Computed values

RPBE gives Ni2Ga2Al in P-3m1 (slab: large) (remark: +0.87 eV and +0.97 eV on other faces) a relative adsorption energy E_ad(H) − E_ad(CO) at the RPBE level of 0.44 eV.